crystal	case	functional	remark	result
MoI4 on Al/Mo(110) at an Al precoverage of 14.3 atoms/nm²	slab area 1.12 × 10⁻¹⁴ cm² per cell	rev-vdW-DF2	this method missed its lab check on clean surfaces	ΔE_ads (negative for stable adsorption) -4.53 eV
MoO2Cl2 adsorption on AlN(0001) with F coverage of three quarters relative to the top Al atoms	adsorbed without dissociation, 1.00/nm²	ωB97M-V//r2SCAN+rVV10	not checked against measurements; the slab has an unscreened polarization field; a bond of the surface opens	binding energy to the surface (negative if bound) -2.73 eV
(CH3)3CNH2 adsorbed on Rh(111) precovered with 1.9 (Cp) per nm²	1.57 nm² cell	RPBE//rev-vdW-DF2	the same calculation in rev-vdW-DF2 missed its lab check on clean surfaces	ΔE_ads (negative for stable adsorption) 0.10 eV
CoCl2 adsorbed on Co/Si-terminated CoSi(100) precovered with 13.7 Si per nm²	1.17 nm² cell	r2SCAN+rVV10//rev-vdW-DF2	the same calculation in rev-vdW-DF2 missed its lab check on clean surfaces; it may split as it lands; the slab's lower magnetic state isn't used	ΔE_ads (negative for stable adsorption) -3.19 eV; E_ads − E_ads(clean surface), positive if weaker 0.25 eV